{"compound": "Eu3(BO3)2", "space_group": "C2/c", "method": "DFT-r2SCAN", "band gap pressure coefficient [meV/GPa]": 18.9, "calculated band gap volume deformation potential [eV]": -1.42, "calculated dE_g^dir/d ln V [eV]": -1.42, "logarithmic volume derivative of the magnetic moment": 0.01, "bulk modulus of elasticity [GPa]": 74.9}
{"compound": "Cs3SrPb2Cl9", "space_group": "P-3m1", "method": "r2SCAN+rVV10", "energy above the convex hull [meV atom⁻¹]": 36, "E_coh [eV per atom]": 3.58, "volumetric mass density [g/cm³]": 3.78, "formation enthalpy with spin-orbit coupling [eV per atom]": -2.052}